DFT results

HSE06+D3(BJ) run on Hf₃TiS₇Se [Cm], Bi_Hf defect (next to 4 S and 2 Se), 1-in-9 replacement finished: computed largest spacing between adjacent energy levels near the Fermi level = 1.259 eV, computed energy gap between occupied and unoccupied states = 0.000 eV